When the (110) surface of In2HfCl2Br4 (C2/m) (11.7 Å film) is calculated with HISS, the ionization energy is 7.2 eV. When Fe$_{\mathrm{Pd}}$ in MoSi2-type PdTi$_2$ (I4/mmm) (1 in every 9 substituted) is calculated with HSE (remark: doubtful), the substitution energy is 2.2 eV. We ran vdW-DF-C09 on Cu$_{\mathrm{V}}$ in tetragonal lanthanum vanadate (I4$_1$/amd) (1 in every 6 substituted) and found that its net spin moment of the cell is 0.001 μB and its largest spin moment on one atom is 0.000 μB. We ran GGA-PBEsol on the (10$\bar{1}$0) surface of Rh$_3$Ti (P6$_3$/mmc) (9.4-Å-thick slab) and found that its density of states within about 0.2 eV of the Fermi level is 0.912 states/eV per atom.